Simulation summary

Q: What does transition-state theory on rev-vdW-DF2//r²SCAN+rVV10 give for the reaction O-H* + Si3H8 → O-SiH(SiH3)2* + H2 on a-HfO2 with a surface OH coverage of 6.7 per nm² (at a gas pressure of 10 Pa, in a 1.19 nm² simulation cell) (remark: this method missed its lab check on sticking probabilities; one patch of a glass that a learned potential made)?
A: The lg(r_net / s⁻¹) per site, competing pathways excluded, T = 150 °C is -6.1, the lg(r_net / s⁻¹) per site, competing pathways excluded, T = 250 °C is -5.3, the lg(r_net / s⁻¹) per site, competing pathways excluded, T = 350 °C is -4.7 and the lg(r_net / s⁻¹) per site, competing pathways excluded, T = 450 °C is -4.3.